Q: What does r2SCAN give for La6NiRhIn2 (P-1)?
A: The resistivity–mean free path product along the worst axis is 39.9 ×10⁻¹⁶ Ω m².